tetragonal GaInCu2Pd4 (I4/mmm)
functional: HSE06 hybrid DFT
remark: doubtful: it includes the strain energy of another functional's geometry
formation enthalpy: -0.58 eV/atom

trigonal Re2Pt2Se5Te3 (P3m1)
functional: MACE-MPA-0 (machine-learned potential)
remark: doubtful: it includes the strain energy of another functional's geometry
formation enthalpy: 0.03 eV/atom

Cu2HgSnSeS2Te (Cm)
functional: DFT (PBEsol)
formation enthalpy: -0.24 eV/atom

monoclinic C20H8S2 (P21/c)
functional: DFT-LDA
remark: doubtful: it includes the strain energy of another functional's geometry
formation enthalpy: 0.15 eV/atom

orthorhombic PdK2Br3Cl (Amm2)
functional: HSE06 hybrid DFT
formation enthalpy: -1.43 eV/atom

monoclinic InIrY (C2/m)
functional: r2SCAN+rVV10
remark: doubtful: it includes the strain energy of another functional's geometry
formation enthalpy: -0.68 eV/atom

rhombohedral Co9TaHf2 (R-3m)
functional: DFT-LDA
remark: doubtful: it includes the strain energy of another functional's geometry
formation enthalpy: -0.31 eV/atom

tetragonal InAuOSe (P4mm)
functional: DFT (PBEsol)
formation enthalpy: -0.24 eV/atom